{"compound": "orthorhombic ZrAgInGa", "space_group": "Pmmm", "method": "DFT (r2SCAN)", "atomic volume [Å3/atom]": 19}
{"compound": "orthorhombic Sr2Pt3Zn5", "space_group": "Ibam", "method": "DFT (r2SCAN)", "Sr-4d N(EF) per eV per Sr atom": 0.53, "Pt-5d N(EF) per eV per Pt atom": 0.21, "Zn-3d N(EF) per eV per Zn atom": 0.010}
{"compound": "Ce3In", "space_group": "Pm-3m", "method": "DFT (r2SCAN)", "real part of the dielectric function at 633 nm": -9.7, "imaginary part of the dielectric function at 633 nm": 26}
{"compound": "monoclinic Ac2MgSnO6", "space_group": "P21/c", "method": "DFT (r2SCAN)", "actinium 6d occupation number per atom": 1.1, "DOS-weighted average of E − E_VBM over occupied Ac 6d states [eV]": -2.16, "actinium 5f occupation number per atom": 0.4, "DOS-weighted average of E − E_VBM over occupied Ac 5f states [eV]": -1.85, "tin 5s occupation number per atom": 0.5, "DOS-weighted average of E − E_VBM over occupied Sn 5s states [eV]": -6.05}
{"compound": "1T-PdTe2", "method": "r2SCAN+rVV10", "electronic DOS at the Fermi energy [per eV per atom]": 0.47}
{"compound": "trigonal ordered Mg0.2Zn0.8Te", "space_group": "P3m1", "method": "r2SCAN+rVV10", "electron mass m* in the basal (ab) plane [m_e]": 0.14, "electron mass parallel to the c-axis [m_e]": 0.18}
{"compound": "Hf2Te3S", "space_group": "C2/m", "method": "r2SCAN+rVV10", "bulk modulus [GPa]": 23}
{"compound": "monoclinic NpBr4", "space_group": "C2/m", "method": "r2SCAN+rVV10", "in-plane conduction-band effective mass [m_e]": 4.0, "density of states effective mass for electrons [m_e]": 5.0, "effective density of states in the conduction band at 300 K [per cm³]": 2.8e+20, "gap to the next-higher conduction band in the same spin channel [eV]": 0.00, "absolute energy difference between the majority- and minority-spin conduction band edges [eV]": 1.04, "mh [m_e]": 4.0}
{"compound": "Bi2Te2S", "space_group": "R3m", "method": "r2SCAN+rVV10", "DOS-weighted average of E − E_VBM over occupied Te 5p states [eV]": -2.14, "sulfur 3p occupation number per atom": 4.6, "DOS-weighted average of E − E_VBM over occupied S 3p states [eV]": -2.45}
{"compound": "rhombohedral HfV6Sn4", "space_group": "R-3m", "method": "DFT (r2SCAN)", "TCW [K]": -941}
{"compound": "orthorhombic Sc2TiO5", "space_group": "Cmcm", "method": "DFT (r2SCAN)", "Ti NQCC (absolute value) [MHz]": 25.3, "highest NQR transition frequency for Ti [MHz]": 5.25}
{"compound": "Ni3RuGa4", "space_group": "P4/mmm", "method": "DFT (r2SCAN)", "electric field gradient Vzz at Ru [×10²¹ V/m²]": 3.52, "ruthenium electric field gradient (EFG) asymmetry parameter": 0.00, "Ru NQCC (absolute value) [MHz]": 39.2, "highest NQR transition frequency for Ru [MHz]": 11.8}
{"compound": "orthorhombic CsPdH2", "space_group": "Cmcm", "method": "DFT (r2SCAN)", "imaginary part of the dielectric constant due to interband transitions at 3 eV": 2.3, "imaginary part of the dielectric constant due to interband transitions at 5 eV": 1.5}
{"compound": "tetragonal Cu2MnZrS4", "space_group": "I-42m", "method": "DFT (r2SCAN)", "atomic volume [Å3/atom]": 20}
{"compound": "cubic Fr2KYbF6", "space_group": "Fm-3m", "method": "r2SCAN shifted to the HSE06 gap", "long-wavelength limit of the optical refractive index n∞": 1.43, "high-frequency dielectric constant": 2.05, "index of refraction at 589 nm": 1.44, "Abbe number (νd)": 150, "direct-transition absorption onset at α = 1 × 10⁴ cm⁻¹ [eV]": 9.01, "computed blueshift of the absorption onset from the bandgap [eV]": 2.23}
{"compound": "monoclinic PtSeS", "space_group": "C2/m", "method": "r2SCAN+rVV10", "platinum 5d occupation number per atom": 8.3, "DOS-weighted average of E − E_VBM over occupied Pt 5d states [eV]": -4.02, "selenium 4p occupation number per atom": 4.3, "DOS-weighted average of E − E_VBM over occupied Se 4p states [eV]": -3.22, "sulfur 3p occupation number per atom": 4.4, "DOS-weighted average of E − E_VBM over occupied S 3p states [eV]": -3.52}
{"compound": "tetragonal ordered ScRu2Ga0.5Al0.5", "space_group": "P4/mmm", "method": "DFT (r2SCAN)", "computed bandgap [eV]": 0.0}
{"compound": "monoclinic Sr3BiMnO6", "space_group": "P21/c", "method": "DFT (r2SCAN)", "antiferromagnetic-to-paramagnetic transition temperature [K]": 168, "mean-field estimate of the ordering temperature [K]": 367, "TCW [K]": -376, "bandwidth of the spin-wave dispersion [meV]": 52, "speed of the fastest magnons [km/s]": 22, "lowest magnon velocity [km/s]": 0.60}
{"compound": "AgZnSb", "space_group": "Aem2", "method": "DFT (r2SCAN)", "intraband plasma frequency [eV]": 1.83, "Fermi velocity vF (rms) [×10⁵ m/s]": 7.47, "ρ·λ [×10⁻¹⁶ Ω m²]": 112, "minimum plasma frequency [eV]": 1.59, "largest principal plasma frequency [eV]": 1.94, "figure of merit ρλ along the optimal transport axis [×10⁻¹⁶ Ω m²]": 98.7}
{"compound": "orthorhombic TiNi2Au", "space_group": "Pmmn", "method": "DFT (r2SCAN)", "density of states at the Fermi level with spin-orbit coupling [per eV per atom]": 0.57}
{"compound": "tetragonal HfZrMnRh", "space_group": "P4mm", "method": "DFT (r2SCAN)", "electronic DOS at the Fermi energy [per eV per atom]": 0.21}
{"compound": "trigonal Ca4Pd2Au3", "space_group": "P-3m1", "method": "DFT (r2SCAN)", "400–700 nm absorption cross section per volume of a sphere in water in the small-particle limit [μm²/μm³]": 33, "700–1350 nm absorption cross section per volume of a sphere in water in the small-particle limit [μm²/μm³]": 5.1}
{"compound": "monoclinic Mn2Zn5", "space_group": "C2/c", "method": "DFT (r2SCAN)", "atomic volume [Å3/atom]": 14}
{"compound": "trigonal Cs2PaCl6", "space_group": "P-3m1", "method": "r2SCAN+rVV10", "density of states effective mass for electrons [m_e]": 11, "effective density of states in the conduction band at 300 K [per cm³]": 9.6e+20, "gap to the next-higher conduction band in the same spin channel [eV]": 0.00, "absolute energy difference between the majority- and minority-spin conduction band edges [eV]": 0.39, "density of states effective mass of holes [m_e]": 19, "Nv at 300 K [per cm³]": 2.1e+21}